We ran RPBE on a Co monomer on Au(100) (remark: the same calculation in r2SCAN+rVV10 missed its lab check on barriers) and found that its minimum activation energy for surface diffusion by hopping is 0.899 eV and its surface exchange barrier is 0.130 eV.

We ran RPBE on a single adatom of Co on Cu(111) with one quarter of its top-layer sites taken by Au (remark: not checked against measurements; the added element's arrangement is assumed) and found that its minimum activation energy for surface diffusion by hopping is 0.244 eV.

We ran r2SCAN+rVV10 on a single Au adatom on 1.5% biaxially tensile-strained Ru(0001) (remark: not checked against measurements; the program warned about an electronic state) and found that its minimum activation energy for surface diffusion by hopping is 0.117 eV.

When a B monomer on W(110) is calculated with r2SCAN+rVV10 (remark: this method missed its lab check on barriers), the minimum activation energy for surface diffusion by hopping is 1.192 eV.

We ran r2SCAN+rVV10 on a Ti monomer on Nb(100) (remark: this method missed its lab check on barriers; the program warned about an electronic state; functionals disagree on its spin) and found that its minimum activation energy for surface diffusion by hopping is 0.533 eV.

We ran PBEsol on a single F adatom on 1L-WS2 (remark: the same calculation in r2SCAN+rVV10 missed its lab check on barriers) and found that its minimum activation energy for surface diffusion by hopping is 0.436 eV.

We ran rev-vdW-DF2 on a single Al adatom on monolayer h-BN under 3% of biaxial tension (remark: the same calculation in r2SCAN+rVV10 missed its lab check on barriers) and found that its minimum activation energy for surface diffusion by hopping is 0.062 eV.

When a single Pb adatom on 1L-MoSe2 is calculated with r2SCAN+rVV10 (remark: this method missed its lab check on barriers), the minimum activation energy for surface diffusion by hopping is 0.164 eV.

We ran RPBE on a Hf monomer on Pt(100) (remark: the same calculation in r2SCAN+rVV10 missed its lab check on barriers) and found that its minimum activation energy for surface diffusion by hopping is 1.536 eV and its surface exchange barrier is 0.451 eV.

When a single Ti adatom on 3% biaxially tensile-strained Ta(110) is calculated with PBEsol (remark: not checked against measurements; functionals disagree on its spin), the minimum activation energy for surface diffusion by hopping is 0.376 eV.

We ran PBEsol on a single adatom of W on Mo(110) with one quarter of its top-layer sites taken by Ta (remark: not checked against measurements; the added element's arrangement is assumed) and found that its minimum activation energy for surface diffusion by hopping is 1.330 eV.

We ran HSE06//r2SCAN+rVV10 on an isolated W adatom on H-terminated Si(100)-(2×1) (one H per dimer atom) (remark: the same calculation in r2SCAN+rVV10 missed its lab check on barriers; the adatom is metastable, as it's lower once it enters or rearranges the surface; it may sink or react before it hops; it lies within the top layers, so is no ordinary adatom; it has partly or wholly broken a bond of the surface; assumes that the spin changes freely along the path) and found that its minimum activation energy for surface diffusion by hopping is 1.182 eV.

When a single Ti adatom on Al(111) under 3% of biaxial tension is calculated with r2SCAN+rVV10 (remark: not checked against measurements), the minimum activation energy for surface diffusion by hopping is 0.187 eV and the surface exchange barrier is 0.531 eV.

When an isolated Os adatom on the bare GaN(10-10) surface is calculated with rev-vdW-DF2 (remark: the same calculation in r2SCAN+rVV10 missed its lab check on barriers; the adatom is metastable, as it's lower once it enters or rearranges the surface; it may sink or react before it hops; assumes that the spin changes freely along the path; functionals disagree on its spin), the minimum activation energy for surface diffusion by hopping is 0.685 eV and the activation energy for surface diffusion by hopping, second-lowest-barrier direction is 2.113 eV.

We ran rev-vdW-DF2 on an isolated Re adatom on clean Ta-terminated θ-TaN(0001) (remark: the same calculation in r2SCAN+rVV10 missed its lab check on barriers) and found that its minimum activation energy for surface diffusion by hopping is 0.381 eV.

When an adsorbed O monomer on the clean (001) surface of beta-Mo2N is calculated with RPBE (remark: the same calculation in r2SCAN+rVV10 missed its lab check on barriers), the minimum activation energy for surface diffusion by hopping is 0.328 eV and the activation energy for surface diffusion by hopping, second-lowest-barrier direction is 0.398 eV.

We ran RPBE on a Cl monomer on Rh(111) (remark: the same calculation in r2SCAN+rVV10 missed its lab check on barriers) and found that its minimum activation energy for surface diffusion by hopping is 0.120 eV.